First-principles data

Compound  Space group  Case  Method  Remark  Result
β-PbF2(111) slab  -  reaction PbH2* → Pb vacancy + PbH2(g) at a top Pb atom (originally bonded to 7 F), cell area 1.35 nm²  rev-vdW-DF2//r²SCAN+rVV10  not checked against measurements; a state may be metastable; may include a rearrangement of the surface; the vacancy's form may be peculiar to r2SCAN+rVV10  ΔE_des of the etch product 1.88 eV
Ta(110) with 0.8 F per nm² on its terrace  -  etch step *TaF3 + *F → TaF4(g) (the Ta is an adatom, and takes F from the terrace), 1.23 nm² cell  r²SCAN+rVV10  not checked against measurements; a higher saddle may lie on the way; the open-shell product is less sure  overall activation energy with desorption included, taken as the largest climb from any state to a later one 3.90 eV
gaseous InCl2(PH3)  -  name: dichloro(phosphine)indium  binary-encounter-Bethe (BEB) theory on G0W0 levels//ωB97X-D3(BJ)  not checked against measurements  70 eV total electron ionisation (EI) cross-section 16.6 Å²; 100 eV total electron ionisation (EI) cross-section 15.8 Å²; 200 eV total electron ionisation (EI) cross-section 12.2 Å²; 500 eV total electron ionisation (EI) cross-section 7.13 Å²; 1000 eV total electron ionisation (EI) cross-section 4.32 Å²
titanium disilicide  #63  solute Bi atoms, chemical potentials bounded by the elemental phases or spontaneous vacancy formation, competing compounds not considered  RPBE on r²SCAN geometries  the same calculation in r2SCAN missed its lab check  equilibrium E_a for Si-vacancy-assisted diffusion from the ground-state site, Ti-rich 0.26 eV; equilibrium E_a for Si-vacancy-assisted diffusion from the ground-state site, Si-rich 0.95 eV
rutile GeO2  P42/mnm  Sb on Ge's site next to a vacancy of Ge, charge -2, spin 1/2, about C1 symmetry, nucleus: Ge with 6 O at 1.87 to 1.94 Å, 3.27 Å from the atom with the most spin  DD-PBE0 on HSE06 geometries  the isotropic part lacks core polarization  isotropic hyperfine coupling A_iso of the ⁷³Ge nucleus 1.42 MHz; ⁷³Ge dipolar hyperfine constant T (A∥ = a_iso + 2T) -0.08 MHz
a-InGaZnO (In:Ga:Zn = 2:1:1)  -  O atom (bonded to 2 In, 1 Ga and 1 Zn; 3.01 Å from the defect) at an O vacancy with one H 3.1 Å away (charge -1; as H on metal; the missing O was bonded to 1 Ga and 2 Zn; the metals nearest to the vacant site are Zn at 1.6 Å, Ga at 1.6 Å, Zn at 2.2 Å, Zn at 2.6 Å and In at 3.3 Å)  r2SCAN  not checked against measurements; a learned potential made the glass; the structure isn't a minimum in HSE06; it may ionize in a larger cell; metals trap two of the electrons, and in HSE06 such forms are almost never as stable as charge +1; without the cell's charged background, about 0.2 eV higher per unit of positive charge; with the core hole its sign may differ  initial-state O 1s binding energy relative to the average for oxygen in the defect-free film -0.10 eV; O 1s binding energy shift in the initial-state approximation, relative to the same atom without the defect -0.01 eV
α-cristobalite SiO2(101) with a single-silanol density of 4.9 nm⁻²  -  reaction O-H* + SiI4 → O-SiI3* + HI (first ligand exchange), simulation cell of area 1.63 nm²  r²SCAN+rVV10  so low a frequency is only rough  saddle-point imaginary-mode frequency (lower bound) 33 cm^-1
SiO2 on a 4H-SiC(1-100) substrate  -  interstitial C (charge 0; 5.7 Å into the amorphous SiO2 from the interface; nearest its centre are C at 0.0 Å, O at 1.2 Å and Si at 1.9 Å) in a stack  PBEsol on HSE06 geometries  atoms' shifts narrowly missed their lab check; one small model of the interface  O 1s ΔBE due to the defect (initial state, single atom, r = 2.9 Å from the defect centre) 0.07 eV; O 1s ΔBE due to the defect (initial state, single atom, r = 3.0 Å from the defect centre) 0.04 eV; O 1s ΔBE due to the defect (initial state, single atom, r = 3.1 Å from the defect centre) -0.03 eV; O 1s ΔBE due to the defect (initial state, single atom, r = 3.2 Å from the defect centre) -0.15 eV; Si 2p ΔBE due to the defect (initial state, single atom, r = 3.4 Å from the defect centre) -0.17 eV; O 1s ΔBE due to the defect (initial state, single atom, r = 3.4 Å from the defect centre) -0.10 eV
palladium monosilicide  #62  freestanding 1.23 nm (001) film, atomic layers: 16, termination: Si on Pd (both faces), unrelaxed first interlayer spacing: 0.73 Å, temperature: 300 K, current direction: [010]  RPBE on rescaled r²SCAN geometries  not checked against measurements  ballistic Landauer conductance per width 9.08 G₀/nm; ballistic conductance per unit cross-sectional area 0.567 ×10¹⁵ S/m²; ratio of ballistic conductance per cross-sectional area to that of the bulk 1.17; conductivity ratio σ/σ_bulk assuming equal, constant relaxation times 0.778
surface of amorphous InGaZnO4, initially bare, with 0.9 HCl per nm² added  -  recoil ejection of Cl from the surface, PKA: outermost Cl with 2 Cl–Zn bonds to the surface, direction: outward normal, cell: 1.16 nm², temperature: 0 K  r2SCAN  a learned potential made the glass  ⟨d(Cl-Zn)⟩ to the surface before the kick 2.36 angstrom; Bader charge on the kicked Cl atom before the kick -0.62 e; pre-recoil average Bader net charge of the zinc atoms bonded to it 1.27 e
gaseous Al(SiHClCH3)(CH3)Cl  -  -  ωB97X-D3(BJ)  -  dipole moment μ 0.34 D
vacancy-compensated Ce-doped zinc-blende ZnO (Ce on 2.08% and vacancies on 2.08% of cation sites)  -  stress-free, Zn46CeO48 SQS supercell, one configuration  r²SCAN+rVV10  not checked against measurements  cell parameter a 4.540 angstrom
the reaction CH3C(C)CH* → CH3CCH* + C* on Al/Ru-terminated RuAl(110)  -  -  rev-vdW-DF2  this method missed its lab check  activation energy (E_a) relative to the adsorbed reactant state 0.88 eV
amorphous In-Ga oxide (In:Ga = 1:5)  -  O atom (bonded to 3 Ga; 3.74 Å from the defect) at an O vacancy with one H 2.8 Å away (charge -1; as H on metal; the missing O was bonded to 3 Ga; the metals nearest to the vacant site are Ga at 1.5 Å, Ga at 1.7 Å, Ga at 2.2 Å, Ga at 3.2 Å and Ga at 3.3 Å)  r2SCAN  such values missed their lab check; a learned potential made the glass; metals trap two of the electrons, and in HSE06 such forms are almost never as stable as charge +1; the sign means little, as η is near 1  ¹⁷O quadrupole coupling constant (C_Q) -1.85 MHz; η_Q 0.92
a-GaZnO (Ga:Zn = 2:1)  -  O atom (bonded to 3 Ga; 2.56 Å from the defect) at interstitial H (charge -1; as H on metal; nearest metals Zn at 1.6 Å, Ga at 1.8 Å, Ga at 2.9 Å, Zn at 3.1 Å and Zn at 3.2 Å)  r2SCAN  such values missed their lab check; a learned potential made the glass; usually not the lowest form at this charge  ¹⁷O quadrupole coupling constant (C_Q) 5.75 MHz; η_Q 0.09
a-GaZnO (Ga:Zn = 5:1)  -  O atom (bonded to 3 Ga; 2.72 Å from the defect) at an O vacancy holding one H (charge -1; as H on metal; the missing O was bonded to 3 Ga; nearest metals Ga at 1.5 Å, Ga at 1.5 Å, Ga at 1.8 Å, Ga at 3.3 Å and Ga at 3.5 Å)  r2SCAN  such values missed their lab check; a learned potential made the glass; metals trap two of the electrons  ¹⁷O quadrupole coupling constant (C_Q) 5.58 MHz; η_Q 0.66
a-HfO2 with F (reconstructed)  -  recoil ejection of O from the surface, outward normal impulse on the oxygen atom, bound to the surface via 3 hafnium neighbors and recessed 3.15 Å from the highest atom, 1.19 nm² simulation cell at 0 K  r2SCAN  not checked against measurements; a learned potential made the glass  unrelaxed binding energy of O (cost of removal as a neutral atom, all atoms fixed) 9.62 eV
rutile titania  #136  Ni incorporated on the Ti sublattice, charge -1, spin 1/2, about C2h symmetry, nucleus: Ni with 6 O at 1.91 to 2.05 Å, part of the defect and with the most spin  HSE06  not checked against measurements  ⁶¹Ni quadrupole coupling constant -38.1 MHz; quadrupolar asymmetry parameter η_Q 0.18
reaction WH2Cp2(g) + 26 O3(g) → W(s) + 10 CO2(g) + 26 O2(g) + 6 H2O(g)  -  -  optB88-vdW//rev-vdW-DF2  this method missed its lab check, putting depositions too far uphill  ΔE_el for the reaction -90.90 eV; reaction free energy ΔG(T = 200 °C, p_i = 1 bar for each gas) -100.69 eV; reaction free energy ΔG(T = 300 °C, p_i = 1 bar for each gas) -102.87 eV; reaction free energy ΔG(T = 400 °C, p_i = 1 bar for each gas) -104.99 eV
near-interfacial V_Ge center in a GeO2-on-Ge(001) stack  -  site with 4 bonded Ge neighbours, 3.5 Å into Ge from interface 1  TASK  one site in one model; not converged with the cell's size; the same calculation in HSE06 missed its lab check  effective correlation energy U_eff at charge state -3 0.29 eV
interstitial H near the interface of ZrO2/SiO2 on Si(001)  -  0.4 Å into the amorphous ZrO2 from interface 2, the first interface of SiO2 with ZrO2, bonded to 1 O at charge +1, bonded to 2 Zr at charge -1  HSE06  one site in one model; one charge is only metastable; includes a wider rearrangement of the stack; the H stays a proton, with its electrons on the stack's own atoms; this method missed its lab check; includes rebonding  ΔQ (+1/0) 11.8 amu^½ Å
cubic aluminium antimonide  -  C incorporated on the Al sublattice  r²SCAN+rVV10 with HSE06 band edges  unreliable, as a larger cell changes the relaxation energy greatly; this method missed its lab check on levels  reorganisation energy λ for electron capture by a centre of charge +1 0.14 eV
Mg/W co-substituted wurtzite GaN with cation-site fractions of 12.5% Mg and 4.17% W  -  zero external stress, single Ga40Mg6W2N48 SQS cell, concerted ferroelectric switching via layered hexagonal geometry  r²SCAN+rVV10  not checked against measurements  energy barrier for polarization reversal 333.6 meV per formula unit; energy difference between the reversed and initial states at fixed dopant positions 5.6 meV per formula unit; half of the polarisation reversal 2P_s along the c-axis 129.7 μC cm⁻²
zinc-blende indium(III) phosphide  #216  antisite P on the In sublattice, charge +1, spin 1/2, about C3v symmetry, nucleus: In with 4 P at 2.55 to 2.57 Å, 2.57 Å from the atom with the most spin, mean of 3 alike  PBEsol on HSE06 geometries  its structure isn't quite that of the measured centre  Voronoi atomic spin population ρ 0.017 electrons